Computed values

vdW-DF-cx run on LiCuS in Cmcm finished: ΔHf = -0.67 eV atom⁻¹
r²SCAN run on LaIrGe₂ in Cmcm finished: r2SCAN plasma frequency = 4.61 eV, 300 K resistivity of 8-nm-wide square nanowires calculated with the r²SCAN functional = 31.0 μΩ-cm, electrical resistivity due to phonon scattering at 77 K, calculated with Ziman's formula and the r2SCAN functional = 6.28 μΩ-cm, temperature coefficient of the phonon-limited resistivity at 300 K in r2SCAN = 0.35 % per K, Drude relaxation time at 300 K (r2SCAN) = 7.0 fs, ρ_max/ρ_min over crystal directions = 5.46